Calculated properties

Within DFT-HSE06, LiMg3Be7BN8 (space group P3m1, no. 156) is found to have a formation enthalpy of -1.08 eV atom⁻¹.
Within r²SCAN+rVV10, the MgSb2(1 0 1) surface (space group Immm, no. 71) is found to have a surface energy of 0.41 J m-2.
Within r²SCAN+rVV10, In4Te7Se3 (space group Pm, no. 6) is found to have an incompressibility of 23 GPa.
In2Al3BiSb4 (space group R3m, no. 160) (wavelength: 940, thickness: 800, diameter: 10, bias: 2.8, gap: HSE06, bands: hse06) was studied in a photodiode's simulation (drift-diffusion, with HSE06's gap and carriers and r²SCAN's spectrum), where its photodiode 3 dB bandwidth equals 86.30 GHz, its quantum efficiency at a wavelength of 940 nm equals 81 %, its bandwidth × quantum efficiency equals 69.69 GHz and its saturation photocurrent density equals 31205.8 A/cm².
Within DFT-PBEsol, YRh4B4 (space group P42/nmc, no. 137) is found to have a logarithmic average phonon frequency ω_log of 18.1 meV, a London penetration depth λL in the clean limit of 75 nm, a ξ0 (clean limit) of 17 nm, a relative spread of the superconducting gap Δk across the Fermi surface of 39 % and a λep⟨(ħω)²⟩ of 821 meV².
InSiPS (space group Cmc21, no. 36) was studied in HSE06 with spin-orbit coupling where it matters, at 300 K, where its n-type DOS effective mass md* at the HSE06 level equals 0.57 m_0.
Within DFT-r2SCAN, CoGa4 (space group R-3m) is found to have a shear modulus G of 44 GPa and an elastic modulus (E) of 111 GPa.
CaFeO3 (space group Pnma) was studied in r²SCAN+U, where its mass per unit volume equals 4.46 g/cm^3, its formation energy ΔEcp relative to the most competing phases equals -18 meV atom⁻¹ and its electronic DOS g(EF) equals 0.12 per eV per atom.
Within DFT (r²SCAN), Cu2Ti3O8 (space group C2/m, no. 12) (start: r²SCAN) is found to have an Eg (r2SCAN starting point of G0W0) of 1.16 eV.
Mg2SbN (space group P63/mmc, no. 194) (temperature: 300) was studied in PET-OMat, anharmonic (SCPH), on a structure that the potential relaxed and DFT didn't, where its minimum static SCPH frequency in the supercell at room temperature with a machine-learning interatomic potential equals -21 cm⁻¹, its SCPH static frequency of the lowest cell-doubling phonon at room temperature with an MLIP equals -21 cm⁻¹, its anharmonicity measure σ including zero-point motion at room temperature from SCPH with a machine-learned potential equals 0.49, its SCPH stabilisation temperature with a machine-learned force field equals 660 K and its σ^A (300 K, SCPH, MLIP, no zero-point motion) equals 0.52.
MgGeN2 (space group Pmc21, no. 26) (temperature: 300) was studied in DFT-HSE06, where its maximum directional lattice thermal conductivity κ_lat at room temperature (BTE with HSE06 force constants) equals 112.17 W m-1 K-1, its average isotopically pure lattice thermal conductivity at room temperature (BTE, HSE06) equals 95.57 W m-1 K-1, its four-phonon scattering fraction for heat-carrying phonons at room temperature (BTE, HSE06) equals 2.0 %, its HSE06 BTE mean free path Λ50 at 50% thermal conductivity accumulation at room temperature equals 270.8 nm, its a-axis lattice thermal conductivity at room temperature (BTE, HSE06) equals 112.17 W m-1 K-1 and its κ_lat along the b axis at room temperature from the phonon Boltzmann equation in HSE06 equals 60.31 W m-1 K-1.
Within r²SCAN+rVV10, Rb12Th6Se19 (space group P1, no. 1) is found to have a volume per atom of 34.3 Å³ per atom.
Within r²SCAN+rVV10, InSb3Te6 (space group P21/m) is found to have a formation enthalpy of -0.13 eV atom⁻¹.
the HoScNi(0 1 0) surface (space group Pnma, no. 62) (nonmagnetic calculation) was studied in DFT-r2SCAN, where its vacuum work function equals 3.25 eV.
Within DFT-HSE06, W3MoTe2Se6 (space group R3m, no. 160) is found to have a calculated direct gap Eg^dir of 1.74 eV.
pyrochlore Bi2Ir2O7 was studied in DFT-r2SCAN, where its formation energy ΔEcp relative to the most competing phases equals -9 meV atom⁻¹ and its electronic DOS g(EF) equals 0.37 per eV per atom.
Tl2Hg4GaCl9 (space group P-1) was studied in HSEsol, where its static dielectric constant equals 10.8.
HfZrCu (space group P4/nmm, no. 129) was studied in DFT-r2SCAN, where its volume per atom equals 18.9 Å³ per atom.
the Li3BeGeP3(1 0 0) surface (space group Cm, no. 8) was studied in DFT-r2SCAN (remark: may be polar), where its surface energy equals 0.64 J m-2.
HfCu (space group P4/nmm, no. 129) was studied in DFT-r2SCAN, where its shear modulus G equals 58 GPa and its elastic modulus (E) equals 152 GPa.
RbInTe2 (space group I4/mcm, no. 140) was studied in r²SCAN, of the electrons alone, at long wavelengths, where its linear birefringence equals 0.430 and its refractive index equals 2.536.
MgTi(BO3)2 (space group R-3, no. 148) was studied in r²SCAN+U, where its net spin moment equals 0.00 μB/atom.
Within DFT-r2SCAN, the Ti2Ta2O9(1 0 5) surface (space group I41/amd, no. 141) is found to have a surface energy of 1.10 J m-2.
Within a learned potential, quasi-harmonic to first order, on a structure that the potential relaxed and DFT didn't, CaTa4O11 (space group P6322) is found to have an αc (300 K, MLIP) of -2.5 10⁻⁶/K.